Calculated properties

trigonal InGaNSb (space group #156), -3% biaxial strain in the (0001) plane, other dimensions held / PBEsol / mean distance to the nearest neighbour: 2.151 Å / shortest distance from Sb to its first shell of neighbours: 2.542 Å / longest distance from Sb to its first shell of neighbours: 2.827 Å